Computed values

compound	case	theory	remark	solute contribution to the specific grain boundary resistance [fΩ m²]	RA product [fΩ m²]	⟨R⟩ for electrons impinging from the (9 -5 -4 -3) grain [%]	⟨R⟩ for electrons impinging from the (-3 8 -5 -7) grain [%]	Landauer conductance divided by cross-sectional area [×10¹⁵ S/m²]
O_i at the asymmetric 77° GB (9 -5 -4 -3)/(-3 8 -5 -7), hcp Ru	number 60 of 116 candidate sites, most stable first, ranked by a machine-learned force field, solute areal density 1.09 nm⁻²	LAK + Landauer transport	the same calculation in r2SCAN missed its lab check on pure metals' clean boundaries	0.092	0.805	54.5	57.9	0.6984